First-principles data

- low-density non-crystalline InGaZnO4 (mass density 5.53 g/cm³), H atom (neighbours Zn at 1.62 Å (which has 3 O), Zn at 1.70 Å (4 O); nearest O at 2.48 and 2.66 Å) at interstitial H (charge -1; as H on metal; nearest metals Zn at 1.6 Å, Zn at 1.7 Å, In at 3.2 Å, In at 3.4 Å and Zn at 3.4 Å): DFT (r2SCAN) (remark: such values missed their lab check, which had only other elements; a learned potential made the glass; usually not the lowest form at this charge) ²H C_Q 0.061 MHz, quadrupolar asymmetry parameter η_Q 0.47